Calculated properties

optB86b-vdW gives BiTiO3Br [C2/m] a ΔH_f of -2.19 eV atom⁻¹. PBE gives BiIrSc [F-43m] a ΔH_f of -0.59 eV atom⁻¹. r2SCAN gives Pt2Si3 [P63/mmc] a ΔH_f of -0.54 eV atom⁻¹. r2SCAN gives RuLaSi [P4/nmm] a ΔH_f of -0.85 eV atom⁻¹. r2SCAN+rVV10 gives PdAc [Cmcm] a ΔH_f of -0.82 eV atom⁻¹. r2SCAN+rVV10 predicts that YAgK2Br6 [P2_1/c] has a ΔH_f of -1.76 eV atom⁻¹. r2SCAN+rVV10 gives Be3Te2I2 [P-4m2] a ΔH_f of -0.53 eV atom⁻¹. PBE gives IrB [P63/mmc] a ΔH_f of -0.19 eV atom⁻¹. r2SCAN+rVV10 gives KCoO2 [R-3m] a ΔH_f of -1.48 eV atom⁻¹. r2SCAN gives RhTcNb2As2 [P2_1/m] a ΔH_f of -0.58 eV atom⁻¹. r2SCAN gives cubic elpasolite cesium sodium yttrium fluoride a ΔH_f of -3.60 eV atom⁻¹. r2SCAN+rVV10 predicts that Zn4SiTe6 [P2_1] has a ΔH_f of -0.39 eV atom⁻¹. r2SCAN predicts that strontium yttrium tantalate [P2_1/c] has a ΔH_f of -3.47 eV atom⁻¹. r2SCAN gives Os4LaB4 [P4_2/n] a ΔH_f of -0.44 eV atom⁻¹. r2SCAN+rVV10 predicts that scandium thiophosphate [C2/m] has a ΔH_f of -1.08 eV atom⁻¹. r2SCAN predicts that Rh2NiSb3Te3 [Pmn2_1] has a ΔH_f of -0.42 eV atom⁻¹.